ωB97M-V//r²SCAN+rVV10 gives the reaction N-H* + HfCpCl3 → N-Hf(C5H5)Cl2* + HCl (HfCpCl3 = trichloro(cyclopentadienyl)hafnium) at a full inhibitor layer of acetylacetone (enol) (bound by Hacac + NH2* → C5H7O2* + NH3; 3.4 per nm²), less one molecule per cell, on a-Si₃N₄ with 4.3 NH₂/nm² and 4.3 NH/nm² (supercell area of 1.16 nm²) (remark: not checked against measurements; from a constrained structure, not a true saddle; its edge-sharing tetrahedra may be unusually reactive; one patch of a glass that a learned potential made; the slab has a lower form) an E_TS relative to the separated reactants of 1.07 eV, a reaction barrier from the adsorbed state of 2.14 eV and a change in transition-state energy due to the inhibitor (inhibited − uninhibited, most favorable site on each) of 1.79 eV.